First-principles data

| compound | symmetry | system | functional | remark | result |
|---|---|---|---|---|---|
| a-GeS2 | - | reaction Ge-S + HF → Ge-F + H-S of one molecule with one Ge-S bond, one typical bond, r = 2.23 Å, θ(Ge–S–Ge) = 109°, nearest neighbors of attacked Ge: 4 S, of leaving S: 2 Ge | r²SCAN on r²SCAN+rVV10 geometries | not checked against measurements; a learned potential made the glass | pre-reactive complex energy relative to the separated reactants (free molecule and empty glass) 0.11 eV |
| two-atom system of uncharged Ge and Rb in free space | - | most stable electronic state found, E = 0 for the dissociated atoms | scalar-relativistic r²SCAN | not checked against measurements | potential energy of interaction with the atoms 0.3 Å apart 7679.4 eV; potential energy of interaction with the atoms 0.35 Å apart 5151.4 eV; potential energy of interaction with the atoms 0.4 Å apart 3601.9 eV; potential energy of interaction with the atoms 0.45 Å apart 2567.9 eV; potential energy of interaction with the atoms 0.5 Å apart 1882.6 eV; potential energy of interaction with the atoms 0.6 Å apart 1070.5 eV |
| gaseous NHNH | - | - | PBE0-D3(BJ) | - | N-H interatomic distance 1.03 Å; N-N distance 1.23 Å |
| a 3-layer stack of BN in Ab Ca Ab stacking | - | sites lettered from the bottom, anions in capitals, doped by two symmetric gates, carriers at 300 K, atoms held fixed | rev-vdW-DF2 | not checked against measurements | fraction of free carriers localised on layer 1 from the bottom at a hole concentration of 3×10¹³ cm⁻² 0.31; fraction of free carriers localised on layer 2 from the bottom at a hole concentration of 3×10¹³ cm⁻² 0.39; fraction of free carriers localised on layer 3 from the bottom at a hole concentration of 3×10¹³ cm⁻² 0.31; fraction of free carriers localised on layer 1 from the bottom at a hole concentration of 1×10¹³ cm⁻² 0.20; fraction of free carriers localised on layer 2 from the bottom at a hole concentration of 1×10¹³ cm⁻² 0.61; fraction of free carriers localised on layer 3 from the bottom at a hole concentration of 1×10¹³ cm⁻² 0.20 |
| loss of one H atom from adsorbed COOH to the Co(0001) surface, leaving CO2* and H* | - | - | harmonic transition-state theory on rev-vdW-DF2 | this method missed its lab check on barriers | 200 °C forward rate constant, log10(k/s⁻¹) 4.9; 300 °C forward rate constant, log10(k/s⁻¹) 6.5; 400 °C forward rate constant, log10(k/s⁻¹) 7.5; log10 k_b (s⁻¹ per site, unit coverages) at 300 °C 2.3 |
| otherwise H-covered Ge(110) | - | reaction GeH3C4H9(g) → GeH2C4H9* + H* (dissociative adsorption) at two bonded surface atoms (bare Ge and bare Ge), 1.36 nm² cell | HSE06-D3(BJ)//r²SCAN+rVV10 with a ωB97M-V cluster correction | not checked against measurements | adsorption energy prior to reaction, negative for binding -0.69 eV; overall reaction energy, from the separated reactants to the product -2.05 eV |
| Mo(110) (clean surface) | - | reaction MoO2Cl2 → MoO2Cl* + Cl* at a full inhibitor layer of benzaldehyde (bound by benzaldehyde → C7H5O* + ½ H2; 2.0 per nm²), less one molecule per cell,, A = 1.54 nm², P = 10 Pa | transition-state theory on r²SCAN+rVV10 | not checked against measurements; an upper limit; with estimated vibrations | log10 of the net turnover frequency in s⁻¹ at 250 °C, neglecting competing reactions 4.2; log10 of the net turnover frequency in s⁻¹ at 400 °C, neglecting competing reactions 4.2; log10 of the net turnover frequency in s⁻¹ at 550 °C, neglecting competing reactions 4.1 |
| LaPt5 | #191 | r²SCAN geometry | DFT (r2SCAN) | - | average Fermi velocity 5.47 ×10⁵ m/s |
| M-phase (P21/c) Hf0.5Zr0.5O2 (001) film with 6 layers of metal ions and vacuum on both sides | - | alternating planes of hafnium and zirconium, uptake of 1 H2O per 27 Å² cell on each face | r²SCAN+rVV10 | not checked against measurements; rough | energy of an S = 1 state with respect to the S = 0 state 4.8 eV |
| tetragonal (P42/nmc) ZrO2 with Y on 12.5% of the cation sites, Si on 6.25% of the cation sites and compensating vacancies on 3.12% of the O sites | - | stress-free, one quasi-random Zr26Y4Si2O62 cell | r²SCAN+rVV10 | - | average Bader charge per Y atom 2.26 e; average Bader charge per Zr atom 2.69 e; average Bader charge per Si atom 3.31 e; average Bader charge per O atom -1.38 e |
| monoclinic P21/c Hf0.5Zr0.5O2 with 12.5% cation-site Sm doping and 3.12% of O sites vacant for charge compensation | - | fully relaxed, single Hf14Zr14Sm4O62 SQS | DFT-LDA | not checked against measurements; the polar phase is strongly distorted | E − E_Pca2_1 -5.8 meV per formula unit |
| gaseous TiClI | - | name: chloroiodotitanium | ωB97M-V//ωB97X-D3(BJ) | a ground state's spin is unsure | Ti-centred 3d character of the orbital holding the additional electron in the structurally relaxed anion 94 %; r_rms of the extra electron's orbital in the relaxed anion 1.2 Å |
| beta-silicon nitride | #176 | O_i–O_i center, charge -1, spin 1/2, about C1 symmetry, nucleus: N with 1 N at 1.36 Å and 2 Si at 1.71 to 2.14 Å, part of the defect and with the most spin | r²SCAN on HSE06 geometries | in a test radical the isotropic part was over 25% off the all-electron value | ¹⁴N isotropic hyperfine coupling constant 64.4 MHz; ¹⁴N anisotropic hyperfine constant b (A∥ = a + 2b) 38.3 MHz |
| freestanding HfO2 membrane with (110) faces and 12 cation layers, derived from the tetragonal P42/nmc polymorph | - | indices based on a 3.6 × 3.6 × 5.2 Å unit cell, bare surfaces | r²SCAN+rVV10 | not checked against measurements; it may have no barrier to the lower form; only metastable | d_1,2 (cation layers numbered from the surface, mean of both surfaces) 2.719 Å; d_2,3 (cation layers numbered from the surface, mean of both surfaces) 2.559 Å; d_3,4 (cation layers numbered from the surface, mean of both surfaces) 2.549 Å; d_4,5 (cation layers numbered from the surface, mean of both surfaces) 2.535 Å; d_5,6 (cation layers numbered from the surface, mean of both surfaces) 2.527 Å; d_6,7 (cation layers numbered from the surface, mean of both surfaces) 2.525 Å |
| amorphous In-Ga-Zn-O (In:Ga:Zn = 1:3:2) | - | O atom (bonded to 1 In and 2 Ga; 3.16 Å from the defect) at an O vacancy (charge +2; the missing O was bonded to 1 In, 1 Ga and 1 Zn; nearest metals In at 2.2 Å, Ga at 2.5 Å, Zn at 2.7 Å, Zn at 3.0 Å and Ga at 3.8 Å) | DFT (r2SCAN) | such values missed their lab check; a learned potential made the glass; includes a lasting rearrangement of the glass | ¹⁷O quadrupole coupling C_Q (eQV_zz/h) 5.56 MHz; quadrupolar asymmetry parameter η_Q 0.49 |
| the reaction Mo(cyclo[CCHCHCHCHCH])* → Mo* + cyclo[CCHCHCHCHCH]* on Si-terminated Mo3Si(110) | - | - | rev-vdW-DF2 | this method missed its lab check; no saddle was found on the path | proposed-path barrier height above the adsorbed initial state 1.56 eV |
| amorphous In-Ga-Zn-O (In:Ga:Zn = 5:1:6) | - | O atom (neighbours Zn at 2.00 Å (which has 4 O), In at 2.11 Å (5 O), In at 2.17 Å (5 O), In at 2.26 Å (4 O); 2.55 Å from the defect) at an O vacancy holding one H (charge 0; as H on metal; the missing O was bonded to 2 In and 2 Zn; nearest metals In at 1.8 Å, In at 2.0 Å, In at 2.5 Å, Zn at 2.5 Å and Zn at 2.8 Å) | HSE06 on r²SCAN geometries | a learned potential made the glass; it may ionize in a larger cell; this form is never the stable one in HSE06 | integrated s spin density within the atom's PAW sphere 0.005 electrons; p-orbital spin population in the atom's PAW sphere 0.042 electrons |
| Si(NHSiH3)2(NH2)-NHSiH3 + H3PO4 reaction in water (Si–N bond breaking, silicon nitride cluster model) | - | 3 additional explicit water molecules, 1 M etchant, associative mechanism | ωB97M-V/SMD//B3LYP-D4 | this method missed its lab check; ωB97M-V's Si-N barriers are far below those from measured etch rates | gas-phase electronic energy component of the Gibbs free energy of activation at 25 °C 55.4 kJ mol⁻¹; continuum solvation term of the activation Gibbs energy ΔG‡ at 25 °C -44.1 kJ mol⁻¹; zero-point vibrational energy (ZPVE) contribution to the Gibbs energy of activation at 25 °C 8.4 kJ mol⁻¹; ΔH‡_thermal (25 °C, excl. ZPE) -6.0 kJ mol⁻¹; ΔG‡ − ΔH‡ at 25 °C (entropic term, −TΔS‡) 16.2 kJ mol⁻¹ |
| 4H-silicon carbide | #186 | point defect Na_i, 4H phase, 1 × 10^20 cm^-3 of defects with charge +1, ignoring scattering by free carriers, mean over crystal directions | PBEsol (partly with r²SCAN force constants) + T-matrix and Boltzmann transport | the same calculation in r2SCAN missed its lab check on dopants that give free carriers; the defect's scattering is probably a little low; from a small supercell, whose images affect the defect strongly | κ_lat(200 K) 529 W/(m·K); κ_lat(400 K) 193 W/(m·K); κ_lat(600 K) 122 W/(m·K) |
| gas-phase reaction Hf(CH3O)3Cp + cyclo[NHSiH2NHSiH2] → Hf(cyclo[NSiH2NHSiH2])(CH3O)3 + CpH | - | second reactant: a molecular model of a silazane ring of two Si; surface modeled: silicon nitride | ωB97X-D3(BJ) | - | reacting Hf-C bond length in reactant 1 2.51 Å; Mayer bond order in reactant 1 of the Hf–C bond involved in the reaction 1.56; Hirshfeld charge of Hf in the first reactant 0.73 e |
| a-InGaZnO (In:Ga:Zn = 1:2:1) with one O atom replaced by N | - | at an O site with original bond lengths of 1.85 and 1.86 Å (Ga–O) and 2.22 Å (In–O) | DD-PBE0 | a learned potential made the glass; not checked against measurements, and a related check on crystals missed; one site in one model; includes a lasting rearrangement of the glass | energy of the oxygen vacancy filling reaction with half a molecule of N2 (defect charge 0 unfilled and -1 filled, Fermi level at the conduction band minimum, negative if favoured) -0.82 eV; energy of the oxygen vacancy filling reaction with half a molecule of N2 (defect charge +2 unfilled and -1 filled, Fermi level at the conduction band minimum, negative if favoured) -0.98 eV |
| gaseous Ti(CF3)Cl3 | - | name: trichloro(trifluoromethyl)titanium | ωB97M-V without VV10//ωB97X-D3(BJ) | not checked against measurements | orientationally averaged static electronic polarizability 14.2 Å³ |
| rutile SnO2 | P42/mnm | interstitial N | hybrid DFT (HSE06) | a lower state may be missing; the host's gap may be too narrow; this method missed its lab check | E(3+/2+) - E_VBM 1.06 eV; E_CBM - E(3+/2+) 1.80 eV |
| anatase titania | #141 | point defect V_Ti, charge 0, spin 1, about C1 symmetry, nucleus: O with 3 Ti at 1.94 to 1.97 Å, 2.86 Å from the atom with the most spin | r²SCAN on HSE06 geometries | the state is in doubt; in a test radical the isotropic part was over 25% off the all-electron value | ¹⁷O hyperfine coupling (A_xx + A_yy + A_zz)/3 -2.02 MHz; ¹⁷O anisotropic hfi parameter (A∥ − a)/2 -1.29 MHz |